- TeP2O6F2 (P-3): MS-B86bl calculated widest DOS gap near the Fermi level E$_F$ 4.068 eV, calculated energy of the lowest unoccupied state relative to the highest occupied state 4.068 eV
- MgHf4Zn5 (P4/mmm): PET-MAD-S 1.6 (machine-learned potential) (remark: doubtful: it relaxed to a cell whose proportions differ from the given one's by over 8%; without LO-TO splitting) ω$_{max}$(Γ) 235 1/cm
- LiMnF$_4$(001) slab (P2$_1$/c), thickness t = 13.1 Å: r2SCAN+rVV10 (remark: doubtful: it includes the strain energy of another functional's geometry) E$_{surf}$ 0.52 J m-2
- MnAlGe (Pnma), neutral antisite Mn on the Ge sublattice ($\mathrm{Mn_{Ge}}$), 24-atom cell, μ$_i$ = μ$_i$(pure element): MS1 (remark: doubtful: it includes the strain energy of another functional's geometry) energy of formation 2.13 eV
- Zr$_3$Pd$_4$Ge$_2$Si$_2$ (C2/m), Ga substitutional on Si ($\mathrm{Ga_{Si}}$), 1/6 substitution: r2SCAN a 7.928 Å, unit-cell edge length b 13.34 Å, lattice constant c 4.006 Å, average distance from the dopant site to its 6 nearest neighbors 2.533 Å, relative change in volume per atom 0.506 %
- Hg6Zn5CdSe4Te8 (Fmm2): PBEsol formation energy from the elements -0.30 eV atom⁻¹
- MgPd$_3$P (P$\bar{1}$): optB88-vdW N(E) within ~0.4 eV of E$_F$ 0.410 states/eV per atom
- ErCuSi (P6$_3$/mmc), Lu substitutional on Er ($\mathrm{Lu_{Er}}$), 1/8 substitution: PBEsol (remark: doubtful) substitution energy E$_{sub}$ 0.28 eV
- CaPdO$_3$ (P6$_3$22): HSE06 a 5.438 Å, lattice constant c 5.272 Å, mass density 4.783 g/cc, mean nearest-neighbour distance 2.071 Å, mean interatomic distance between palladium and its 6 nearest neighbouring atoms 1.992 Å
- Ti$_4$Nb$_3$(101) slab (I4/mmm), thickness t = 9.7 Å: HSE06 work function 3.52 eV
- CaYRh$_4$Sn$_2$(11$\bar{2}$0) slab (P$\bar{6}$m2), thickness t = 8.9 Å: PBEsol E$_{surf}$ 1.41 J m-2
- PbCd$_5$S$_6$ (Pm), P substitutional on S ($\mathrm{P_{S}}$) (site 1 of 6), 1/12 substitution: LDA (remark: doubtful) net spin magnetisation per cell 0.000 Bohr magnetons, largest on-site spin moment 0.000 Bohr magnetons
- Rh$_4$Cu(10$\bar{1}$1) slab (R$\bar{3}$m), thickness t = 4.6 Å: r2SCAN N(E) within ~0.2 eV of E$_F$ 1.508 states/eV per atom
- MgNiN (P4/mmm), (110) surface, 11.0 Å film: PBEsol+DMFT largest screened d-shell local moment in the paramagnetic phase 0.250 Bohr magnetons, maximum instantaneous local moment of a d shell 1.060 Bohr magnetons, quasiparticle mass enhancement factor m*/m$_b$ 1.686
- gray tin (Sn), (311)-oriented surface, slab thickness 5.9 Å, H-passivated: HSE06 E$_{vac}$ − E$_{CBM}$ 3.40 eV
- Au$_4$GeBi$_2$ (P2$_1$/m): WC N(E) within ~0.4 eV of E$_F$ 0.390 states/eV per atom
- CsTiSeS2 (P-1), (110) surface, 13.7 Å film: PBEsol mean nearest-neighbour distance 2.513 Å, film thickness measured between the outermost atomic centers 12.90 Å, shortest interatomic distance d$_{min}$ 2.131 Å
- Sr$_8$Cu$_7$Pd (Pmm2), intermediate pair: r2SCAN+SOC N(E) within ~0.4 eV of E$_F$ 0.568 states/eV per atom
- InGaTe$_3$(001) slab (P2$_1$/c), thickness t = 16.6 Å: HSE06 mean nearest-neighbour distance 2.635 Å, film thickness measured between the outermost atomic centers 15.77 Å, shortest interatomic distance d$_{min}$ 2.502 Å
- Ti$_4$Fe$_2$As$_3$ (Amm2): r2SCAN formation energy from the elements -0.74 eV atom⁻¹
- In$_2$PN (Pmc2$_1$): PBEsol atomic volume 19.9 A^3/atom
- TlMnCl3 (Pnma), (001) surface, 21.7 Å film: HSE12s calculated E$_g$ 3.74 eV
- TiTaIr$_2$Co$_4$ (Pmm2), neutral Co vacancy ($\mathrm{V_{Co}}$) (site 2 of 4), 32-atom supercell: r2SCAN average outward displacement of the defect's nearest neighbors -0.014 Å, largest host-atom relaxation distance 0.063 Å
- Hf$_4$GePN$_2$ (P$\bar{6}$m2), neutral O interstitial ($\mathrm{O_{i}}$), 32-atom supercell: PBEsol N(E) within ~0.4 eV of E$_F$ 0.305 states/eV per atom